Calculated properties

According to DFT (PBEsol), CeSbN [P4/nmm] has a log10 of the Kondo temperature in K of 4.3, a share of the time for which Ce's 4f shell is empty, in the Kondo model of 48 % and a mean strength of the 4f shell's mixing over the 3 eV below the Fermi level of 412 meV.